DFT results

SiH2Cl2* → SiHCl2* + H* on the Ni-terminated (100) surface of δ-Ni2Si (b < a < c setting) with 2.9 PF3/nm² preadsorbed, surface cell area 1.05 nm² | RPBE//rev-vdW-DF2 (remark: the layer rearranges into a higher form than its reference, and a lower one may exist; it may split as it lands) | intrinsic activation energy of the surface step, from the adsorbed reactant 0.05 eV
the reaction CH2CHCH* → CHCHCH* + H* on Al-terminated Ni2Al3(10-11) | RPBE//rev-vdW-DF2 | intrinsic activation energy of the surface step, from the adsorbed reactant 1.21 eV
the reaction Ir(C2H4)2(Cp)* → Ir(C2H4)(Cp)* + C2H4* on Si-terminated IrSi(011) (axes b < a < c) | optB88-vdW//rev-vdW-DF2 (remark: the same calculation in rev-vdW-DF2 missed its lab check; the saddle has no imaginary mode on a rigid slab) | intrinsic activation energy of the surface step, from the adsorbed reactant 0.68 eV | Ea,app (from the gas-phase reactant) -1.01 eV
NbI5* → NbI4* + I* elementary reaction on Si-terminated NbSi2 ((10-12) facet) with an I precoverage of 5.2 per nm², surface cell area 1.53 nm² | r2SCAN+rVV10//rev-vdW-DF2 (remark: the same calculation in rev-vdW-DF2 missed its lab check on clean surfaces' barriers; it may split as it lands; only an estimate, as no saddle converged) | intrinsic activation energy of the surface step, from the adsorbed reactant 0.03 eV
CH2NCH(ads) → CH2NC(ads) + H(ads) on Al/Cu-terminated η2-CuAl(001) in the b < c < a axis setting | RPBE//rev-vdW-DF2 | intrinsic activation energy of the surface step, from the adsorbed reactant 1.50 eV
SiH4* → SiH3* + H* step on a CoSi(100) slab with Co/Si termination and 2.6 acac per nm² already adsorbed, 1.56 nm² cell, acac: acetylacetonate | optB88-vdW//rev-vdW-DF2 (remark: the same calculation in rev-vdW-DF2 missed its lab check on clean surfaces' barriers; the barrier may be too high, as the path starts above the reactants' lowest state; the top lies below the separated reactants or products) | intrinsic activation energy of the surface step, from the adsorbed reactant 0.48 eV | reverse activation barrier from the separately adsorbed products -0.03 eV
decomposition of SiCl4* to SiCl3* + Cl* over silicon-terminated TaSi2(10-12) with preadsorbed iodine (6.5 atoms/nm²), surface cell area 1.53 nm² | rev-vdW-DF2 (remark: this method missed its lab check on clean surfaces' barriers; the surface itself rearranges; an adsorbed state may be short-lived; the barrier may be too high, as the path starts above the reactants' lowest state; the layer rearranges into a higher form than its reference, and a lower one may exist; the search may have missed a lower arrangement of the layer; DFT didn't follow the whole path) | intrinsic activation energy of the surface step, from the adsorbed reactant 2.96 eV
surface reaction Hf(NH3)I3_ads → HfI3_ads + NH3_ads at the Hf/N-terminated (100) surface of HfN | rev-vdW-DF2 (remark: this method missed its lab check) | intrinsic activation energy of the surface step, from the adsorbed reactant 0.64 eV